Calculated properties

tetragonal PbTiO3 (No. 99), Sn atom occupying a Pb lattice site, dopant-favourable growth limit, (Δμ_Sn, Δμ_Pb) = (-0.23, 0) eV with respect to the elements | r²SCAN with HSE06 band edges (remark: not checked against measurements) | formation energy with Fermi level at valence band top (charge +2): -1.51 eV | formation energy with Fermi level at valence band top (charge 0): 0.56 eV | formation energy with Fermi level in mid gap: 0.56 eV
Pd/Cu(111) surface alloy with 0.25 ML Pd in the top layer | DFT-PBEsol (remark: the added element's arrangement is assumed) | work function: 5.03 eV
wurtzite AlN (P63mc), interstitial N, charge 0, spin 1/2, about Cs symmetry, nucleus: N with 4 Al at 1.85 to 1.92 Å, 3.72 Å from the atom with the most spin, mean of 2 alike | hybrid DFT (HSE06) | net p spin on the atom (in its PAW sphere): 0.013 electrons
Mo3Al (No. 223), vacancies created by randomly removing Al atoms, 3.1 defects per 100 lattice sites, i.e. 12% of the Al sublattice | DFT-PBEsol | shortest distance from Al to the nearest Al: 4.13 Å | shortest distance from Al to the nearest Mo: 2.71 Å | shortest distance from Mo to the nearest Mo: 2.36 Å
the aqueous reaction NH3 + Al(OH)2(NHAl(OH)2(H2O))(H2O) → Al(OH)2(NH2)(H2O) + Al(OH)2(NH2)(H2O), undissociated molecules at 1 mol/L in pure water, no explicit solvent | ωB97M-V/SMD//B3LYP-D4 (remark: checked against only a few measurements) | Gibbs energy of reaction at 25 °C: -60.7 kJ/mol | electronic energy of reaction: -52.5 kJ/mol
SiCl4/TaC(100), clean surface, coverage 0.78 × 10¹⁴ cm⁻², molecular state | r²SCAN+rVV10 | shortest bond from adsorbate Cl to surface Ta: 2.61 Å | shortest bond from adsorbate Si to surface C: 1.82 Å | largest change in Si-Cl bond length on adsorption: 0.256 Å
amorphous In-Zn-O with In:Zn = 1:3, Zn atom (neighbours O at 1.88, 1.95 and 2.03 Å; nearest metal Zn at 2.69 Å; 1.72 Å from the defect) with the most spin in its sphere at an O vacancy (charge +1; the missing O was bonded to 4 Zn; nearest metals Zn at 1.7 Å, Zn at 2.0 Å, Zn at 2.4 Å, Zn at 2.5 Å and Zn at 3.4 Å) | DFT (r2SCAN) (remark: a learned potential made the glass; this form is never the stable one in HSE06) | net s spin on the atom (in its PAW sphere): 0.051 electrons | net p spin on the atom (in its PAW sphere): 0.060 electrons | net d spin on the atom (in its PAW sphere): 0.003 electrons
freestanding (101)-oriented ZrO2 thin film 8 cation layers thick, cut from the ferroelectric orthorhombic Pca2_1 phase, polar axis: c, adsorbed H2O: 4 per face, cell area: 37 Å² | r²SCAN+rVV10 (remark: not checked against measurements; it may have no barrier to the lower form; only metastable) | mean cation Bader charge in cation layer 1 (counted from the polarization's positive face): 2.71 e | mean cation Bader charge in cation layer 2 (counted from the polarization's positive face): 2.68 e | mean cation Bader charge in cation layer 3 (counted from the polarization's positive face): 2.68 e | mean cation Bader charge in cation layer 4 (counted from the polarization's positive face): 2.68 e | mean cation Bader charge in cation layer 5 (counted from the polarization's positive face): 2.69 e | mean cation Bader charge in cation layer 6 (counted from the polarization's positive face): 2.68 e